Simulation summary

PET-MAD-S 1.6 (machine-learned potential) predicts that Li2TaNbO6 [R-3] has an average volume per atom of 11 Å^3/atom.